With sX-LDA, we obtain for C$_2$BiSbO$_6$ (space group R3m) an atomic volume of 12.4 Å³/atom.

Calculations on BaPdGa (space group P$\bar{6}$m2) with HISS yield an atomic volume of 27.6 Å³/atom.